Compound & Space group & Functional & Spin splitting between the valence band edges [eV] & Spin splitting between the conduction band edges [eV] \\
\hline
C$_9$H$_6$CoN$_6$O$_2$ & C2/m, #12 & r²SCAN+rVV10 & 0.16 & 0.28 \\
C$_8$H$_{12}$Cl$_2$CuN$_6$ & P2$_1$/c, #14 & r²SCAN+rVV10 & 0.38 & 2.59 \\
Sr3Cu3(PO4)4 & P21/c & r²SCAN+U & 0.13 & 0.06 \\
PbSnVCl$_6$ & P-31c, #163 & r²SCAN+U+rVV10 & 0.95 & 0.05 \\